{"formula": "(101)-oriented Ga5AgMg4 surface", "sg": "P4/mmm, #123", "case": "8.9 Å thick film", "xc": "HSE06", "DOS near E_F (about ±0.2 eV) [states/eV per atom]": 0.329}
{"formula": "(10-10)-oriented SnZnCa surface", "sg": "P6_3mc, #186", "case": "8.0 Å thick film", "xc": "r2SCAN", "DOS near E_F (about ±0.2 eV) [states/eV per atom]": 0.569}